compound, space group, case, method, HSE06 ionisation potential (IP) [eV], electron affinity χ calculated with HSE06 [eV]
Mg4TiN4, P-1, (10-1) surface, "HSE06, as a correction to r²SCAN", 4.77, 1.99